LiRh3O6 [P2/m]
functional: DFT (r2SCAN)
energy of formation: -1.04 eV per atom

CsRbC2O4 [Pmc21]
functional: r²SCAN+rVV10
energy of formation: -1.70 eV per atom

AgRe2N4 [I-42m]
functional: DFT (r2SCAN)
energy of formation: 0.32 eV per atom

stannite Cu2CdSiTe4 [I-42m]
functional: r²SCAN+rVV10
energy of formation: -0.20 eV per atom